bare Ru(0001) slab, reaction Hf(NMe2)4 → C8H23HfN4* + H* (by C-H scission; Hf(NMe2)4 = tetrakis(dimethylamido)hafnium) at a full inhibitor layer of methoxytrimethylsilane (bound by SiMe3(OMe) → SiC4H11O* + ½ H2; 2.5 per nm²), less one molecule per cell,, 1.57 nm² surface unit cell, gas-phase pressure of 10 Pa by transition-state theory on rev-vdW-DF2//r2SCAN+rVV10 (remark: not checked against measurements; a higher saddle may lie on the way; an unconfirmed saddle; the inhibitors move aside, over an unknown barrier; with estimated vibrations) → kB T² d ln k/dT for the reaction from the adsorbed state at 250 °C 0.26 eV, log10 of the rate constant from the adsorbed state in s⁻¹ at 250 °C 10.6, log10 of the reactive sticking probability at 250 °C -3.2
amorphous Al₂O₃ with 7.2 OH/nm², reaction Mo(CO)6 → Mo(CO)5* + CO at a full inhibitor layer of pyridine (bound by pyridine → pyridine*; 0.9 per nm²), 1.11 nm² surface unit cell, gas-phase pressure of 10 Pa by transition-state theory on ωB97M-V//r2SCAN+rVV10 (remark: not checked against measurements; one patch of a glass that a learned potential made; the slab has a lower form; with estimated vibrations) → kB T² d ln k/dT for the reaction from the adsorbed state at 250 °C 1.18 eV, log10 of the rate constant from the adsorbed state in s⁻¹ at 250 °C 0.9, log10 of the reverse rate constant in s⁻¹ at 250 °C 6.3, log10 of the reactive sticking probability at 250 °C -7.5
NH₂/NH-terminated amorphous Si₃N₄ (4.3 NH₂/nm², 4.3 NH/nm²), reaction N-H* + MoO2Cl2 → N-MoO2Cl* + HCl at a full inhibitor layer of 1,2,4-triazole (bound by triazole + NH2* → C2H2N3* + NH3; 3.4 per nm²), less one molecule per cell,, 1.16 nm² surface unit cell, gas-phase pressure of 10 Pa by transition-state theory on r2SCAN+rVV10 (remark: not checked against measurements; its edge-sharing tetrahedra may be unusually reactive; one patch of a glass that a learned potential made; the slab has a lower form; with estimated vibrations) → kB T² d ln k/dT for the reaction from the adsorbed state at 400 °C 1.71 eV, log10 of the frequency factor for reaction of the adsorbed molecule in s⁻¹ at 400 °C 13.2, log10 of the rate constant from the adsorbed state in s⁻¹ at 400 °C 0.4, log10 of the reverse rate constant in s⁻¹ at 400 °C 12.3, log10 of the reactive sticking probability at 400 °C -6.8
methylated amorphous SiO2 (a model of SiOCH), with 2.8 Si-CH3 and 1.4 OH per nm², reaction O-H* + Ru(EtCp)2 → O-Ru(EtCp)* + EtCpH (Ru(EtCp)2 = bis(ethylcyclopentadienyl)ruthenium) at a full inhibitor layer of pivalic acid (bound by tBuCOOH + OH* → C5H9O2* + H2O; 0.7 per nm²), 1.45 nm² cell, gas at 10 Pa by transition-state theory on r2SCAN+rVV10 (remark: not checked against measurements; one patch of a glass that a learned potential made; the slab may have a lower form; with estimated vibrations) → kB T² d ln k/dT for the reaction from the adsorbed state at 250 °C 2.40 eV, log10 of the frequency factor for reaction of the adsorbed molecule in s⁻¹ at 250 °C 13.2, log10 of the rate constant from the adsorbed state in s⁻¹ at 250 °C -10.0, log10 of the reverse rate constant in s⁻¹ at 250 °C 7.3, −kB d ln k_des/d(1/T) of the gaseous product at 250 °C 1.30 eV, log10 A (s⁻¹) for desorption of the gaseous product at 250 °C 19.2
W(110)-(2×1)-O (0.5 ML, threefold hollow sites), reaction SiMe3(NMe2) → C5H14NSi* + H* (by C-H scission, on the surface's metal atoms; SiMe3(NMe2) = (dimethylamino)trimethylsilane), 1.13 nm² surface unit cell, gas-phase pressure of 10 Pa by transition-state theory on r2SCAN+rVV10 (remark: this method missed its lab check on sticking probabilities; a lower path may exist) → kB T² d ln k/dT for the reaction from the adsorbed state at 250 °C 0.28 eV, log10 of the frequency factor for reaction of the adsorbed molecule in s⁻¹ at 250 °C 13.6, log10 of the rate constant from the adsorbed state in s⁻¹ at 250 °C 10.9, log10 of the reverse rate constant in s⁻¹ at 250 °C 11.6, log10 of the reactive sticking probability at 250 °C -0.2
amorphous HfO₂ with 6.7 OH/nm², reaction C3H9OSi* + H2 → C3H10OSi + H* at a full inhibitor layer of (dimethylamino)trimethylsilane (bound by SiMe3(NMe2) + H* → SiC3H9* + C2H7N; 2.5 per nm²), 1.19 nm² surface unit cell, gas-phase pressure of 10 Pa by transition-state theory on r2SCAN+rVV10 (remark: this method missed its lab check on layers' densities and losses; one patch of a glass that a learned potential made) → kB T² d ln k/dT for the reaction from the adsorbed state at 250 °C 1.63 eV, log10 of the frequency factor for reaction of the adsorbed molecule in s⁻¹ at 250 °C 10.3, log10 of the rate constant from the adsorbed state in s⁻¹ at 250 °C -5.4, log10 of the reverse rate constant in s⁻¹ at 250 °C 12.4, log10 of the reactive sticking probability at 250 °C -18.4